DFT results

Calculations on rhombohedral NbIn [R-3m, rhombohedral] with HSE06 yield an average volume per atom of 20.7 A^3/atom.
Calculations on rhombohedral RbScS2 [R3m, rhombohedral] with HSE06 yield a length of lattice vector a of 3.838 Å, a cell length c of 22.95 Å, a theoretical density of 3.311 g/cc, an average nearest-neighbour interatomic distance of 2.778 Å and an average nearest-neighbor distance around S (CN = 3) of 2.618 Å.
With DD-RSH-CAM, we obtain for MgSnO3 [Cmcm] a computed energy band gap of 5.39 eV. As measured, MgSnO3 (phase not stated) has an optical gap of 3.38 eV (film, direct allowed, spray-deposited from 1:1 Mg:Sn solution, annealed at 500 C, Tauc plot).
With HSE06, we obtain for CsKRbAu3As2 [R3m] (1 + 1 superlattice) a formation energy of -0.55 eV atom⁻¹.
Calculations on Hg4SrBiAs [R3m] (1 + 1 superlattice) with r2SCAN yield an average DOS within approximately ±0.4 eV of the Fermi level of 0.328 states/eV per atom.
Calculations on orthorhombic AlGaS2Te [Pmm2, orthorhombic] (2 + 2 superlattice) with r2SCAN (remark: doubtful) yield a conduction-band effective mass of 0.52 m_0.
With r2SCAN, we obtain for Mo2RuPtSi2 [P21/c] (2 + 2 superlattice) a formation energy of -0.47 eV atom⁻¹.
With r2SCAN, we obtain for monoclinic LaYTa2O8 [P2, monoclinic] (1 + 1 superlattice) an average volume per atom of 13.1 A^3/atom.